Task: estimate the HSE06+SOC result for barium zirconium nitride (Ba₄ZrN₄) (space group P1̄).
Answer: number density of carriers of each sign without doping at 900 K 1.9e+15 cm⁻³

Task: estimate the r2SCAN+SOC result for Ag2HgGeTeSe3 (space group Cm) (remark: The undoped crystal's own electrons and holes change the coefficient by 10 μV/K or more up to 10¹⁹ per cm³ at 300 K, up to 10²⁰ at 600 K and up to 10²⁰ at 900 K, and the second set's often at heavier doping and lower temperature too. Those values, of which some even have their sign reversed, hang on the gap, and on giving electrons and holes the same relaxation time. r2SCAN usually makes a gap too narrow. HSE06 gives these bands a gap of 0.35 eV).
Answer: number density of carriers of each sign without doping at 300 K 1.5e+18 cm⁻³, number density of carriers of each sign without doping at 600 K 7.1e+18 cm⁻³ and number density of carriers of each sign without doping at 900 K 1.9e+19 cm⁻³

Task: estimate the HSE06+SOC result for HfNi₃ intermetallic (space group R3̄m).
Answer: number density of carriers of each sign without doping at 300 K 1.1e+21 cm⁻³, number density of carriers of each sign without doping at 600 K 1.1e+21 cm⁻³ and number density of carriers of each sign without doping at 900 K 1.2e+21 cm⁻³

Task: estimate the r2SCAN+SOC result for PrCuSn intermetallic (space group P6₃/mmc) (remark: The undoped crystal's own electrons and holes change the coefficient by 10 μV/K or more up to 10²¹ per cm³ at 300 K, up to 10²¹ at 600 K and up to 10²¹ at 900 K, and the second set's often at heavier doping and lower temperature too. Those values, of which some even have their sign reversed, hang on the overlap, and on giving electrons and holes the same relaxation time. r2SCAN can close a real gap. In the DFT code and without spin-orbit coupling, HSE06 gives these bands no gap).
Answer: number density of carriers of each sign without doping at 300 K 7.9e+20 cm⁻³, number density of carriers of each sign without doping at 600 K 8.7e+20 cm⁻³ and number density of carriers of each sign without doping at 900 K 1e+21 cm⁻³

Task: estimate the HSE06+SOC result for ZnSnAsP (space group Cc).
Answer: number density of carriers of each sign without doping at 600 K 1.2e+14 cm⁻³ and number density of carriers of each sign without doping at 900 K 1.2e+16 cm⁻³

Task: estimate the r2SCAN+SOC result for Li₂B₂Se₅ (space group C2/c).
Answer: number density of carriers of each sign without doping at 900 K 1e+15 cm⁻³

Task: estimate the r2SCAN+SOC result for In2SeS (space group R3m) (remark: The undoped crystal's own electrons and holes change the coefficient by 10 μV/K or more up to 10¹⁸ per cm³ at 300 K, up to 10¹⁹ at 600 K and up to 10²⁰ at 900 K, and the second set's often at heavier doping and lower temperature too. Those values, of which some even have their sign reversed, hang on the gap, and on giving electrons and holes the same relaxation time. r2SCAN usually makes a gap too narrow. HSE06 gives these bands a gap of 0.49 eV).
Answer: number density of carriers of each sign without doping at 300 K 1.1e+17 cm⁻³, number density of carriers of each sign without doping at 600 K 4.6e+18 cm⁻³ and number density of carriers of each sign without doping at 900 K 2.2e+19 cm⁻³

Task: estimate the r2SCAN+SOC result for SrBiBS4 (space group C2/m).
Answer: number density of carriers of each sign without doping at 900 K 7.8e+15 cm⁻³